Computed values

WMo3S8 (Imm2), -1.5% biaxial strain in the (010) plane, other dimensions held by PBE+D3(BJ) -> strain-induced change in total energy 7.743 meV/atom, direction-averaged in-plane stress σ_ip (positive for tension) -4.633 GPa
β-tin nitride, -3% [0001] uniaxial strain by CHGNet 0.3.0+D3(BJ) (machine-learned potential) -> strain-induced change in total energy 4.146 meV/atom, σ (uniaxial, tension positive) -2.689 GPa